a TiC/Hf0.5Zr0.5O2/TiC capacitor (polar Pca2_1 (001) film, (110) electrodes, short-circuited) (8 cation planes thick, ordered alloy, rock-salt TiC strained to fit the film, single domain, polarization counted from cubic fluorite, at the interface that the polarization points away from) was studied in r²SCAN+rVV10 (remark: not checked against measurements; an electrode reconstructed; an interface reacted; the film reconstructed here), where its O(film)–C(electrode) contacts per unit interface area equals 1.3 per nm², its shortest contact distance between film O and electrode C atoms equals 1.41 angstrom, its avg. contact length, film O to electrode C equals 1.41 angstrom, its O(film)–Ti(electrode) contacts per unit interface area equals 16.4 per nm², its shortest contact distance between film O and electrode Ti atoms equals 1.93 angstrom and its avg. contact length, film O to electrode Ti equals 2.13 angstrom.